{"compound": "PrTiGe", "space_group": "P4/nmm", "method": "DFT (r2SCAN)", "plasma frequency ωp [eV]": 1.62, "rms band velocity at the Fermi level [×10⁵ m/s]": 2.17, "ρ0λ product [×10⁻¹⁶ Ω m²]": 44.4, "minimum plasma frequency [eV]": 1.59, "maximum Drude plasma frequency [eV]": 1.67, "ρλ product along the best axis [×10⁻¹⁶ Ω m²]": 39.5}
{"compound": "Ga2Ir2LaMg", "space_group": "P-3m1", "method": "DFT (r2SCAN)", "plasma frequency ωp [eV]": 4.74, "rms band velocity at the Fermi level [×10⁵ m/s]": 7.10, "ρ0λ product [×10⁻¹⁶ Ω m²]": 16.3, "minimum plasma frequency [eV]": 2.77, "maximum Drude plasma frequency [eV]": 5.47, "ρλ product along the best axis [×10⁻¹⁶ Ω m²]": 12.4}
{"compound": "Ge3La2Zn6", "space_group": "P-62m", "method": "DFT (r2SCAN)", "plasma frequency ωp [eV]": 1.39, "rms band velocity at the Fermi level [×10⁵ m/s]": 3.68, "ρ0λ product [×10⁻¹⁶ Ω m²]": 107, "minimum plasma frequency [eV]": 1.28, "maximum Drude plasma frequency [eV]": 1.59, "ρλ product along the best axis [×10⁻¹⁶ Ω m²]": 90.0}
{"compound": "CrRu6Ti5", "space_group": "Immm", "method": "DFT (r2SCAN)", "plasma frequency ωp [eV]": 3.29, "rms band velocity at the Fermi level [×10⁵ m/s]": 3.92, "ρ0λ product [×10⁻¹⁶ Ω m²]": 22.8, "minimum plasma frequency [eV]": 3.02, "maximum Drude plasma frequency [eV]": 3.44, "ρλ product along the best axis [×10⁻¹⁶ Ω m²]": 20.3}
{"compound": "Ba4Mg5Y", "space_group": "P4/mmm", "method": "DFT (r2SCAN)", "plasma frequency ωp [eV]": 3.19, "rms band velocity at the Fermi level [×10⁵ m/s]": 4.36, "ρ0λ product [×10⁻¹⁶ Ω m²]": 22.4, "minimum plasma frequency [eV]": 2.60, "maximum Drude plasma frequency [eV]": 3.44, "ρλ product along the best axis [×10⁻¹⁶ Ω m²]": 18.8}
{"compound": "LaCH", "space_group": "C2/m", "method": "DFT (r2SCAN)", "plasma frequency ωp [eV]": 3.02, "rms band velocity at the Fermi level [×10⁵ m/s]": 4.42, "ρ0λ product [×10⁻¹⁶ Ω m²]": 25.9, "minimum plasma frequency [eV]": 2.01, "maximum Drude plasma frequency [eV]": 3.98, "ρλ product along the best axis [×10⁻¹⁶ Ω m²]": 16.7}
{"compound": "LaPt2Sr", "space_group": "Amm2", "method": "DFT (r2SCAN)", "plasma frequency ωp [eV]": 4.13, "rms band velocity at the Fermi level [×10⁵ m/s]": 5.58, "ρ0λ product [×10⁻¹⁶ Ω m²]": 16.8, "minimum plasma frequency [eV]": 3.64, "maximum Drude plasma frequency [eV]": 4.46, "ρλ product along the best axis [×10⁻¹⁶ Ω m²]": 15.2}
{"compound": "Au2RuSc3", "space_group": "P4/mmm", "method": "DFT (r2SCAN)", "plasma frequency ωp [eV]": 5.23, "rms band velocity at the Fermi level [×10⁵ m/s]": 5.87, "ρ0λ product [×10⁻¹⁶ Ω m²]": 11.3, "minimum plasma frequency [eV]": 5.04, "maximum Drude plasma frequency [eV]": 5.60, "ρλ product along the best axis [×10⁻¹⁶ Ω m²]": 9.68}
{"compound": "Al2Au3Ca", "space_group": "Pnma", "method": "DFT (r2SCAN)", "plasma frequency ωp [eV]": 3.48, "rms band velocity at the Fermi level [×10⁵ m/s]": 4.98, "ρ0λ product [×10⁻¹⁶ Ω m²]": 21.9, "minimum plasma frequency [eV]": 3.33, "maximum Drude plasma frequency [eV]": 3.58, "ρλ product along the best axis [×10⁻¹⁶ Ω m²]": 20.9}
{"compound": "As2La4PTe", "space_group": "P2/m", "method": "r²SCAN+rVV10", "plasma frequency ωp [eV]": 3.29, "rms band velocity at the Fermi level [×10⁵ m/s]": 6.95, "ρ0λ product [×10⁻¹⁶ Ω m²]": 31.7, "minimum plasma frequency [eV]": 3.19, "maximum Drude plasma frequency [eV]": 3.40, "ρλ product along the best axis [×10⁻¹⁶ Ω m²]": 30.2}
{"compound": "FePd3Pt2", "space_group": "Cmmm", "method": "DFT (r2SCAN)", "plasma frequency ωp [eV]": 5.65, "rms band velocity at the Fermi level [×10⁵ m/s]": 5.09, "ρ0λ product [×10⁻¹⁶ Ω m²]": 9.39, "minimum plasma frequency [eV]": 5.20, "maximum Drude plasma frequency [eV]": 6.36, "ρλ product along the best axis [×10⁻¹⁶ Ω m²]": 7.48}
{"compound": "CuSi3Th2", "space_group": "P-6m2", "method": "DFT (r2SCAN)", "plasma frequency ωp [eV]": 4.35, "rms band velocity at the Fermi level [×10⁵ m/s]": 6.25, "ρ0λ product [×10⁻¹⁶ Ω m²]": 17.1, "minimum plasma frequency [eV]": 2.69, "maximum Drude plasma frequency [eV]": 4.97, "ρλ product along the best axis [×10⁻¹⁶ Ω m²]": 13.6}